(21-31) twin boundary in WC-type WC | r2SCAN (remark: not checked against measurements) | grain boundary energy: 3.71 J m-2 | excess volume per unit interface area: 0.34 Å